amorphous InGaZnO4 with a low mass density of 4.75 g cm⁻³, 24 In atoms, defect-free, melt-quenched sample 7 by HSE06 on r2SCAN geometries (remark: such values missed their lab check, which had only other elements; a learned potential made the glass) => site-averaged absolute value of C_Q for ¹¹⁵In (all In sites) 244 MHz, magnitude of the ¹¹⁵In quadrupole coupling constant C_Q averaged over the 17 atoms with 5 O nearest neighbors 242 MHz, magnitude of the ¹¹⁵In quadrupole coupling constant C_Q averaged over the 5 atoms with 6 O nearest neighbors 195 MHz